Simulation summary

At the r²SCAN+rVV10 with HSE06 band edges level, a film of Pm3̄m Ni₃Ge(110) on P4/nmm PbBrF(001) (remark: this method failed a lab check: a barrier's change between two metals on one substrate) shows a Schottky barrier to the conduction band of 0.43 eV.
At the r²SCAN+rVV10 with HSE06 band edges level, monolayer Bi₂Te₃ supported on Ti(112̄0) (remark: the sheet didn't stay whole; this method failed a lab check: a barrier's change between two contacts, against spectra) shows a Schottky barrier to the conduction band of -0.749 eV and a Schottky barrier to the valence band of 1.187 eV.
At the r²SCAN+rVV10 with HSE06 band edges level, a film of I4/mmm ZrAl₃(001) on Pnma PbCl₂(100) (remark: this method failed a lab check: a barrier's change between two metals on one substrate) shows a Schottky barrier to the conduction band of 1.73 eV.
At the r²SCAN+rVV10 with HSE06 band edges level, monolayer BiOI supported on HfTe₂ (remark: this method failed a lab check: a barrier's change between two contacts, against spectra) shows a Schottky barrier to the conduction band of -0.048 eV.
At the r²SCAN+rVV10 with HSE06 band edges level, the Li(110)–LaScO₃(010) (orthorhombic perovskite structure) interface shows a Schottky barrier to the conduction band of 1.45 eV.
According to r²SCAN with HSE06 band edges, Mg₅Ga₂/3C-SiC(100) (remark: this method failed its lab check) has a Schottky barrier to the conduction band of 0.78 eV and a Schottky barrier to the valence band of 1.44 eV.
Experimentally, Ag on SiO2 (amorphous) has a Schottky barrier for electrons of 4.15 eV (film, photoresponse). According to r²SCAN+rVV10 with HSE06 band edges, the Ag(001)–SiO₂(111) (α-cristobalite structure) interface has a Schottky barrier to the conduction band of 2.04 eV.
According to r²SCAN+rVV10 with HSE06 band edges, a film of Pm3̄m TbZn(110) on I4̄3d Bi₄Ge₃O₁₂(110) (remark: this method failed a lab check: a barrier's change between two metals on one substrate; 4f levels left out) has a Schottky barrier to the conduction band of 1.11 eV.
According to r²SCAN+rVV10 with HSE06 band edges, Pm-3m PrCd(110) on Fd-3m Bi2Sn2O7(110) (remark: this method failed a lab check: a barrier's change between two metals on one substrate; 4f levels left out) has a Schottky barrier to the conduction band of 0.39 eV.
According to r²SCAN+rVV10 with HSE06 band edges, the Ga(010)–Si₃N₄(101̄0) (α-silicon nitride structure) interface has a Schottky barrier to the conduction band of 3.62 eV.
According to r²SCAN+rVV10 with HSE06 band edges, a film of Pm3̄n Mo₃Si(100) on I4̄3d Bi₄Ge₃O₁₂(100) (remark: this method failed a lab check: a barrier's change between two metals on one substrate) has a Schottky barrier to the conduction band of 1.67 eV.
At the r²SCAN+rVV10 with HSE06 band edges level, a film of Im3̄m Nb(110) on Pbca PdSe₂(001) (remark: this method failed a lab check: a barrier's change between two metals on one substrate) shows a Schottky barrier to the conduction band of 0.36 eV.
According to r²SCAN+rVV10 with HSE06 band edges, monolayer Bi2Se3 on TiTe2 (remark: this method failed a lab check: a barrier's change between two contacts, against spectra) has a Schottky barrier to the conduction band of -0.476 eV.
According to r²SCAN+rVV10 with HSE06 band edges, monolayer PbI₂ supported on Nb(110) (remark: the sheet didn't stay whole; this method failed a lab check: a barrier's change between two contacts, against spectra) has a Schottky barrier to the conduction band of 0.946 eV.
According to r²SCAN+rVV10 with HSE06 band edges, the Cu(111)–LiGaO₂(100) (β-NaFeO2 structure) interface has a Schottky barrier to the conduction band of 1.97 eV.
At the r²SCAN+rVV10 with HSE06 band edges level, a film of Pm3̄m NiAl(110) on P4/nmm BiOF(001) (remark: this method failed a lab check: a barrier's change between two metals on one substrate) shows a Schottky barrier to the conduction band of 0.16 eV.